MgVSbO6 in Cm, No. 8 by DFT (r2SCAN) (remark: doubtful) -> mh* (harmonic average over directions) 6.456 m0
silica in P212121, No. 19, (010)-plane biaxial strain: +2%, cell clamped out of plane by DFT (r2SCAN) -> effective mass of electrons 0.55 m0 [experiment: SiO2 (amorphous): electron mass = 0.5 m_e (film, tunnelling effective mass, thermally grown thin oxide, Fowler-Nordheim tunnelling)]
In5GaAlP7 in R3m, No. 160, ε_biax = -1.2% in the (0001) plane by DFT (PBEsol) -> effective mass of electrons 0.09 m0
Ti3Ag3Au in Cmmm, No. 65 by MACE-MPA-0 (machine-learned potential) -> volume per atom 17 Å³ per atom
Ti6Ga2S in Fm-3m, No. 225 by hybrid DFT (HSE06) -> isotropic aggregate VP 6.388 km/s, transverse acoustic velocity vT in polycrystalline form 3.447 km/s, elastic Debye temperature θD 449.1 K
TaHfW2 in Fm-3m, No. 225, lattice parameters set to TaNbW2 values by vdW-DF2 -> bulk elastic modulus 224 GPa
In2Al3N3P2 in R3m, No. 160, under uniaxial strain of +3% in the [0001] direction by PET-OMAD-S (machine-learned potential) -> energy relative to the unstrained structure 8.770 meV atom⁻¹, axial stress under uniaxial loading (tensile positive) 5.798 GPa
Co4IrRhSi2 in P-4m2, No. 115 by DFT (PBEsol) -> formation energy per atom -0.3 eV/atom
In2CrO6 in I-42m, No. 121, lattice parameters set to In2MoO6 values by DFT (r2SCAN) -> mean nearest-neighbour (NN) spacing 1.912 angstrom, mean distance between the chromium site and the 4 closest atoms 1.664 angstrom
cuprous chromite in P63/mmc, No. 194, ↑↓↑↓ spin order by LDA+U -> magnetization M 0.0 μB per atom
Cd2TaN3 in C2/m, No. 12 by hybrid DFT (HSE06) -> calculated bandgap energy 2.2 eV
Ag4Au5Pd in P2/m, No. 10 by r2SCAN+rVV10 -> volume per atom 17 Å³ per atom
tin dioxide in I4/m, No. 87, +1.12% shear, axes [100] and [001] by DFT (PBEsol) -> energy relative to the unstrained structure 0.343 meV atom⁻¹, tangential stress 0.641 GPa
Ruddlesden-Popper strontium orthotitanate, ε_biax = +0.5% in the (001) plane by r2SCANh -> calculated Eg (direct) 3.377 eV
Cd5HgS3Te3 in Cm, No. 8, ε_biax = +1.6% in the (001) plane by DFT (PBEsol) -> energy relative to the unstrained structure 2.593 meV atom⁻¹, half-trace of the in-plane stress tensor (compression negative) 0.960 GPa
Ni6Cu2Sn4BiSb in P1, No. 1 by PET-OMat-S (machine-learned potential) -> Voigt–Reuss–Hill shear modulus 34.95 GPa, Hill-averaged Young's modulus 93.82 GPa, Poisson's ratio (Hill) 0.342, isotropic aggregate VP 4.073 km/s, transverse acoustic velocity vT in polycrystalline form 1.996 km/s, elastic Debye temperature θD 257.7 K
HfZrSi4C6 in Cm, No. 8 by hybrid DFT (HSE06) -> calculated Eg (direct) 1.188 eV, mh* (harmonic average over directions) 0.868 m0
Nb8Re in I4/mmm, No. 139 by DFT (r2SCAN) -> volume per atom 18 Å³ per atom
In2Al6N5As3 in P3m1, No. 156 by PET-OMAD-S (machine-learned potential) -> Voigt–Reuss–Hill shear modulus 11.32 GPa, Hill-averaged Young's modulus 32.52 GPa, C11 123.2 GPa, C12 73.32 GPa, C13 50.66 GPa, C33 170.8 GPa
Np2Rh2In in P4/mbm, No. 127 by rVV10 -> D(E) averaged from about 0.2 eV below to about 0.2 eV above EF 1.890 states/eV per atom, degree of spin polarisation around EF 67.43 %, largest local spin magnetic moment μ_spin 3.261 μB
BaZrPd2Sb2 in P-3m1, +3% biaxial strain in the (0001) plane, other dimensions held by DFT (r2SCAN) -> D(E) averaged from about 0.2 eV below to about 0.2 eV above EF 0.462 states/eV per atom, energy relative to the unstrained structure 27.67 meV atom⁻¹, half-trace of the in-plane stress tensor (compression negative) 5.564 GPa
BaTiAs2 in P63/mmc, on the lattice of BaHfAs2 by DFT (r2SCAN) -> D(E) averaged from about 0.2 eV below to about 0.2 eV above EF 0.247 states/eV per atom
Ti3Ni4Ge4 in Immm, No. 71, external pressure of 3 GPa by PET-OMat-S (machine-learned potential) -> volume per atom 14 Å³ per atom
ZrScC4 in P6/mmm, No. 191 by hybrid DFT (HSE06) -> bulk elastic modulus 270 GPa